DFT results

Compound  Case  Theory  Remark  Result
clean Si(001)-2×1  band of the rock of SiH3 bonded to C (mixed with the motion of the slab's own bonds; skeletal bend at C bonded to four Si; the lower in wavenumber of 2 such; one mode per cell) at the reacting site after the step SiH4(g) → SiH3* + H* (at the two atoms of one dimer (bare Si and bare C)), 2.4 nm² cell  rev-vdW-DF2  the product may have lower forms  harm. freq. 515 cm-1
α-cristobalite SiO$_2$(101) slab bearing 4.9 single silanols (≡Si-OH) per square nanometer of surface  band of the torsion of OH bonded to Si (2 modes per cell) at the reacting site after the step O-H* + Hf(OMe)4 → O-Hf(OMe)3* + MeOH, supercell cross-section 1.6 nm²  rev-vdW-DF2  such values missed their lab check in r2SCAN+rVV10; the product may have lower forms  harmonic freq. (intensity-weighted avg.) 778 cm-1